1. a-InGaZnO4, In atom (bonded to 5 O and 1 H; to 6 O without the defect; 2.35 Å from the defect) at an O vacancy with one H 3.4 Å away (charge -1; as H on metal; the missing O was bonded to 3 In and 1 Ga; the metals nearest to the vacant site are Ga at 1.5 Å, Zn at 1.9 Å, Ga at 2.2 Å, Zn at 3.2 Å and Ga at 3.3 Å): r²SCAN (remark: not checked against measurements; a learned potential made the glass; metals trap two of the electrons, and in HSE06 such forms are almost never as stable as charge +1; without the cell's charged background, about 0.2 eV higher per unit of positive charge; with the core hole its sign may differ) In 1s XPS binding energy shift (initial-state approximation) referenced to the mean of all In sites in the defect-free film 0.62 eV, In 1s binding energy shift without final-state effects, relative to the same atom in the absence of the defect 0.20 eV
2. amorphous In-Zn oxide (In:Zn = 5:1), In atom (bonded to 4 O and 1 H; to 5 O without the defect; 2.18 Å from the defect) at an O vacancy holding two H (charge +2; as one H on metal and a hydroxyl; the missing O was bonded to 2 In and 1 Zn; nearest metals Zn at 1.8 Å, In at 2.2 Å, In at 2.5 Å, In at 3.4 Å and In at 3.4 Å): r²SCAN (remark: not checked against measurements; a learned potential made the glass; without the cell's charged background, about 0.2 eV higher per unit of positive charge; with the core hole its sign may differ) In 1s XPS binding energy shift (initial-state approximation) referenced to the mean of all In sites in the defect-free film 0.62 eV, In 1s binding energy shift without final-state effects, relative to the same atom in the absence of the defect 0.74 eV
3. amorphous In-Ga oxide (In:Ga = 3:1), In atom (bonded to 4 O; to 5 O without the defect; 4.00 Å from the defect) at interstitial H (charge -1; as a hydroxyl; nearest metals In at 2.6 Å, In at 2.6 Å, In at 2.9 Å, In at 3.2 Å and In at 3.5 Å): r²SCAN (remark: not checked against measurements; a learned potential made the glass; metals trap two of the electrons, and in HSE06 such forms are almost never as stable as charge +1; without the cell's charged background, about 0.2 eV higher per unit of positive charge; with the core hole its sign may differ) In 1s XPS binding energy shift (initial-state approximation) referenced to the mean of all In sites in the defect-free film 0.60 eV, In 1s binding energy shift without final-state effects, relative to the same atom in the absence of the defect 0.34 eV
4. amorphous In-Ga-O with In:Ga = 2:1, In atom (neighbours O at 2.13, 2.16, 2.19 and 2.20 Å; H at 1.83 Å; nearest metal Ga at 3.04 Å; 1.82 Å from the defect) at an O vacancy holding one H (charge -1; as H on metal; the missing O was bonded to 4 In; nearest metals In at 2.0 Å, In at 2.2 Å, In at 2.4 Å, In at 2.6 Å and Ga at 3.4 Å): r²SCAN (remark: not checked against measurements; a learned potential made the glass; it may ionize in a larger cell; metals trap two of the electrons, and in HSE06 such forms are almost never as stable as charge +1; includes a lasting rearrangement of the glass; without the cell's charged background, about 0.2 eV higher per unit of positive charge; with the core hole its sign may differ) In 1s XPS binding energy shift (initial-state approximation) referenced to the mean of all In sites in the defect-free film 0.93 eV, In 1s binding energy shift without final-state effects, relative to the same atom in the absence of the defect 0.76 eV
5. amorphous In-Ga-O with In:Ga = 1:1, In atom (bonded to 5 O; 3.96 Å from the defect) at an O vacancy (charge 0; the missing O was bonded to 3 Ga; nearest metals Ga at 1.5 Å, Ga at 1.6 Å, Ga at 2.4 Å, In at 3.4 Å and Ga at 3.4 Å): r²SCAN (remark: not checked against measurements; a learned potential made the glass; with the core hole its sign may differ) In 1s XPS binding energy shift (initial-state approximation) referenced to the mean of all In sites in the defect-free film -0.10 eV, In 1s binding energy shift without final-state effects, relative to the same atom in the absence of the defect 0.05 eV
6. amorphous In-Ga-Zn-O (In:Ga:Zn = 10:1:1), In atom (neighbours O at 2.15, 2.17, 2.22 and 2.43 Å; H at 1.73 Å; nearest metal Ga at 3.17 Å; 1.73 Å from the defect) at an O vacancy holding two H (charge 0; as two H on metals; the missing O was bonded to 3 In and 1 Ga; nearest metals Ga at 1.8 Å, In at 2.3 Å, In at 2.4 Å, In at 2.5 Å and In at 3.6 Å): r²SCAN (remark: not checked against measurements; a learned potential made the glass; includes a lasting rearrangement of the glass; with the core hole its sign may differ) In 1s XPS binding energy shift (initial-state approximation) referenced to the mean of all In sites in the defect-free film 0.50 eV, In 1s binding energy shift without final-state effects, relative to the same atom in the absence of the defect -0.32 eV
7. amorphous In-Ga-Zn-O (In:Ga:Zn = 4:1:1), In atom (with a share of the trapped electrons; neighbours O at 2.05, 2.19, 2.28 and 2.47 Å; nearest metal In at 2.89 Å; 5.79 Å from the defect) at interstitial H (charge -1; as a hydroxyl; nearest metals In at 2.6 Å, In at 2.7 Å, In at 2.8 Å, Zn at 3.2 Å and In at 3.2 Å): r²SCAN (remark: not checked against measurements; a learned potential made the glass; it may ionize in a larger cell; metals trap two of the electrons, and in HSE06 such forms are almost never as stable as charge +1; without the cell's charged background, about 0.2 eV higher per unit of positive charge; with the core hole its sign may differ) In 1s XPS binding energy shift (initial-state approximation) referenced to the mean of all In sites in the defect-free film 0.07 eV, In 1s binding energy shift without final-state effects, relative to the same atom in the absence of the defect 0.15 eV
8. amorphous In-Zn-O with In:Zn = 2:1, In atom (bonded to 5 O; 3.20 Å from the defect) at an O vacancy holding one H (charge +1; as H on metal; the missing O was bonded to 3 In; nearest metals In at 2.0 Å, In at 2.3 Å, In at 2.4 Å, In at 3.1 Å and In at 3.2 Å): r²SCAN (remark: not checked against measurements; a learned potential made the glass; the structure isn't a minimum in HSE06; without the cell's charged background, about 0.2 eV higher per unit of positive charge; with the core hole its sign may differ) In 1s XPS binding energy shift (initial-state approximation) referenced to the mean of all In sites in the defect-free film 0.46 eV, In 1s binding energy shift without final-state effects, relative to the same atom in the absence of the defect -0.05 eV